PBEsol ΔSCF on r2SCAN+rVV10 geometries run on clean α-Al2O3(0001), surface Al atom (bonded to 3 O, and to N of the adsorbate; 0.3 Å above the adsorbate-free surface's top heavy atom) beside intact adsorbed aniline, at a coverage of 0.73/nm² finished: core-level Al 2p3/2 binding-energy shift (relative to the substrate's own line) = -0.15 eV
r2SCAN+rVV10//rev-vdW-DF2 run on dissociation of SiHN(C(CH3)(NCH(CH3)2))(CH(CH3)2)* into SiN(C(CH3)(NCH(CH3)2))(CH(CH3)2)* and H* on Co/Si-terminated CoSi2(110) (remark: not checked against measurements) finished: reaction energy (each species adsorbed separately) = -0.63 eV